Simulation summary

1. BaBeGeO4 (Cm): r2SCAN (remark: without LO-TO splitting) highest zone-center phonon frequency 886 cm⁻¹
2. CdBaTe$_{2}$ (Pnma): r2SCAN electron mass in the lightest direction 0.24 mₑ, electron mass in the heaviest direction 0.40 mₑ, density-of-states mass of the electrons 0.27 mₑ, electrons' distance to the next band at their edge 0.19 eV, electrons' least distance to the next band, among the states near their edge 0.11 eV, distance from the electrons' edge to the other spin's 0.00 eV
3. germanium difluoride (P2$_{1}$2$_{1}$2$_{1}$): HSE06 formation energy -2.12 eV per atom [measured: formation enthalpy = -157.3 kcal/mol (single crystal, 298 K, fluorine bomb calorimetry)]
4. PdSeS (P2$_{1}$): r2SCAN+rVV10 mean width of the phonons, as a share of their frequency, in r2SCAN with dispersion forces at 300 K 0.6 %, ratio of the lattice thermal conductivity in r2SCAN with dispersion forces at 300 K in the best direction to that in the worst 8.1, free path beyond which half of the heat is carried at 300 K by the Boltzmann equation in r2SCAN 83.7 nm, mean lattice thermal conductivity with one isotope of each element at 300 K by the Boltzmann equation in r2SCAN 15.87 W/(m K), share of the heat-carrying phonons' scattering that is by four-phonon collisions at 300 K by the Boltzmann equation in r2SCAN 9 %, lattice thermal conductivity in r2SCAN with dispersion forces at 300 K in the best direction 25.1 W/(m K)
5. WBiLaO$_{6}$ (Pc): r2SCAN density 8.26 g/cm³, energy above competing phases 32 meV/atom, cohesive energy 6.00 eV/atom
6. YRu3B2 (P6/mmm): r2SCAN formation energy -0.51 eV per atom
7. Ge2O3 (R-3): r2SCAN mean electron effective mass 1.32 electron masses
8. P$_{2}$TeO$_{7}$ (P2$_{1}$): HSE06 calculated least direct gap 5.42 eV